DFT results

Compound & Symmetry & Method & Sc 3d projected DOS at the Fermi level (states/eV per Sc atom) & Cu 3d projected DOS at the Fermi level (states/eV per Cu atom) & Ga 4s projected DOS at the Fermi level (states/eV per Ga atom) & Ga 4p projected DOS at the Fermi level (states/eV per Ga atom) \\
\hline
Sc3Cu4Ga2 & C2/m & r2SCAN meta-GGA & 0.71 & 0.10 & 0.021 & 0.48 \\